Experiment gives undoped Ga2S3 (Cc) a band gap of 3.2 eV. Within SCAN0, Na substituting for Ga (site 1 of 2) in monoclinic Ga2S3 [Cc] (6.25% Na) is found to have a calculated widest gap near the Fermi level of 3.014 eV and a calculated gap between filled and empty levels of 3.014 eV.

A (010) slab of ZrTa5C6 [Cmmm] (d_slab = 6.7 Å) was studied in DFT (r2SCAN), where its surface energy equals 1.71 J/m2.

Within r²SCAN+rVV10, PbCdOCl2 [P2_1/c] is found to have a volume of 22.2 Å³/atom.

Within DFT (r2SCAN), a (110) slab of KHgTlTe [F-43m] (d_slab = 8.5 Å) (remark: doubtful: the cells may differ in a second way, such as a distortion that only some of them made, so their differences needn't come from the stated change) is found to have an ionization energy of 4.07 eV.

Within DFT (PBEsol), a (110) slab of β-cristobalite-type germanium(IV) oxide [I-42d] (d_slab = 9.0 Å) is found to have a surface energy of 1.51 J/m2.

Neutral Ga on the Ti site in Ti2Ga5 [P4/mbm] (gallium-rich, 42 atoms/cell) was studied in DFT (PBEsol), where its defect formation energy equals 0.01 eV.

A Se atom occupying a Ge lattice site in scheelite zirconium orthogermanate (1/4 substitution) was studied in r²SCAN+rVV10, where its calculated widest gap near the Fermi level equals 3.235 eV and its calculated gap between filled and empty levels equals 3.235 eV.

A (10-10) film of NaSrBi (thickness t ≈ 7 Å (ordered-cell indices)) was studied in DFT (r2SCAN), where its electron affinity equals 2.72 eV.